formula & symmetry & functional & bulk modulus B0 [GPa] \\
\hline
rhombohedral Sc₄Rh₂Cu & R3̄m, No. 166 & r²SCAN & 106 \\
orthorhombic Ba₃Sr₂Pt & Immm, No. 71 & r²SCAN & 13 \\
orthorhombic YCoB₄ & Pbam, No. 55 & r²SCAN & 202 \\
MgTi5Ga3 & P63/mcm & r²SCAN & 115 \\
trigonal CaMg₂FeH₈ & P3̄m1, No. 164 & r²SCAN & 60 \\
ScGaF6 & Fm-3m & r²SCAN & 112 \\
monoclinic MnAs₄ & C2/m, No. 12 & r²SCAN & 38 \\
monoclinic ordered Hf₀.₅Ti₀.₅Pd₂ & C2/m, No. 12 & r²SCAN & 173 \\